Computed values

RPBE predicts that monoclinic InO<sub>3</sub>Sc (space group C2/m, No. 12) has a formation enthalpy of -2.3 eV per atom.